Computed values

Crystal & Method & Calculated band gap [eV] \\
\hline
1:2 ordered perovskite Ba$_3$MgTa$_2$O$_9$ & r2SCANh & 4.74 \\